WMoN₂ (Imm2, orthorhombic), +1% axial strain in the [010] direction; PBEsol; lattice constant a 2.824 Å; lattice constant b 11.50 Å; lattice constant c 4.893 Å; density 12.87 g/cm³; mean distance to the nearest neighbour 2.169 Å; shortest distance from N to its first shell of neighbours 2.164 Å
MgY₂Ge₂ (P4/mbm, tetragonal); PBEsol; lattice constant a 7.201 Å; lattice constant c 4.189 Å; density 5.311 g/cm³; mean distance to the nearest neighbour 2.742 Å; shortest distance from Mg to its first shell of neighbours 2.855 Å; longest distance from Mg to its first shell of neighbours 2.855 Å
BaLuMn₂O₅ (P4/nmm, tetragonal); PBE+U; lattice constant a 5.565 Å; lattice constant c 7.706 Å
Na₂InCrO₄ (C2/m, monoclinic), (001) biaxial strain, ε = +1.5%; PBE; lattice constant a 11.18 Å; lattice constant b 3.199 Å; lattice constant c 5.450 Å; density 4.785 g/cm³; mean distance to the nearest neighbour 2.159 Å; shortest distance from Cr to its first shell of neighbours 2.059 Å
Mn₂Ir₄HgGe (R3̄m, rhombohedral), (0001) biaxial strain, ε = -1.5%; PBE; lattice constant a 4.313 Å; lattice constant c 21.97 Å; density 16.21 g/cm³; mean distance to the nearest neighbour 2.573 Å; shortest distance from Mn to its first shell of neighbours 2.563 Å; longest distance from Mn to its first shell of neighbours 3.125 Å
Ga₂AlAs₂Sb (Imm2, orthorhombic), -2.25% axial strain in the [100] direction; r²SCAN; lattice constant a 4.035 Å; lattice constant b 4.133 Å; lattice constant c 17.65 Å; density 4.941 g/cm³; mean distance to the nearest neighbour 2.487 Å; shortest distance from Ga to its first shell of neighbours 2.461 Å
ScInN₂ (R3̄m, rhombohedral), under an applied pressure of 12 GPa; PBEsol; lattice constant a 3.196 Å; lattice constant c 15.26 Å; density 6.928 g/cm³; mean distance to the nearest neighbour 2.223 Å; shortest distance from In to its first shell of neighbours 2.279 Å; longest distance from In to its first shell of neighbours 2.279 Å
cobalt (Co) (Fm3̄m, cubic), +0.5% axial strain in the [111] direction; PBE; lattice constant a 3.526 Å; density 8.929 g/cm³; mean distance to the nearest neighbour 2.488 Å; shortest distance from Co to its first shell of neighbours 2.488 Å; longest distance from Co to its first shell of neighbours 2.498 Å; mean transverse strain -0.107 % [expt.: unstrained Co (fcc, Fm-3m): density = 8.8 g/cm³ (298 K); unstrained Co (α, fcc, Fm-3m): a = 3.552 Å (phase stable above 400 C)]
BaSrZr₂O₆ (R3m, rhombohedral); PBEsol; lattice constant a 5.878 Å; lattice constant c 14.45 Å; density 5.802 g/cm³; mean distance to the nearest neighbour 2.208 Å; shortest distance from Zr to its first shell of neighbours 2.058 Å; longest distance from Zr to its first shell of neighbours 2.106 Å
Li₂TaNbS₆ (R3, rhombohedral); PBE; lattice constant a 6.314 Å; lattice constant c 16.93 Å; density 4.092 g/cm³; mean distance to the nearest neighbour 2.372 Å; shortest distance from Ta to its first shell of neighbours 2.331 Å; longest distance from Ta to its first shell of neighbours 2.602 Å
TaVSe5 (I4mm); PBEsol; lattice constant a 6.570 Å; lattice constant c 11.71 Å; density 4.117 g/cm³; mean distance to the nearest neighbour 2.331 Å; shortest distance from Ta to its first shell of neighbours 2.357 Å; longest distance from Ta to its first shell of neighbours 2.454 Å
Pb4Se3Te (C2/m), -0.75% biaxial strain in the (100) plane; PBEsol; lattice constant a 14.63 Å; lattice constant b 4.343 Å; lattice constant c 7.513 Å; density 8.426 g/cm³; mean distance to the nearest neighbour 3.065 Å; shortest distance from Se to its first shell of neighbours 3.045 Å
CoFe (R3̄m, rhombohedral); PBE; lattice constant a 2.538 Å; lattice constant c 12.27 Å; density 8.354 g/cm³; mean distance to the nearest neighbour 2.515 Å [expt.: CoFe (wairauite, Pm-3m): density = 8.23 g/cm³ (calculated from X-ray cell)]
HgTe (P3221), +0.75% biaxial strain in the (0001) plane; PBEsol; lattice constant a 4.545 Å; lattice constant c 10.09 Å; density 9.059 g/cm³; mean distance to the nearest neighbour 2.736 Å; shortest distance from Te to its first shell of neighbours 2.736 Å; longest distance from Te to its first shell of neighbours 2.736 Å [expt.: unstrained HgTe (F-43m): density = 8.079 g/cm³ (single crystal, 290 K)]
HfTa₂NbN₄ (Cmmm, orthorhombic), under an applied pressure of 4.5 GPa; PBE; lattice constant a 6.254 Å; lattice constant b 8.845 Å; lattice constant c 3.135 Å; density 13.20 g/cm³; mean distance to the nearest neighbour 2.205 Å; shortest distance from Nb to its first shell of neighbours 2.224 Å
TaTi₂C₃ (Immm, orthorhombic); PBE; lattice constant a 3.103 Å; lattice constant b 4.392 Å; lattice constant c 9.303 Å; density 8.192 g/cm³; mean distance to the nearest neighbour 2.182 Å; shortest distance from Ti to its first shell of neighbours 2.174 Å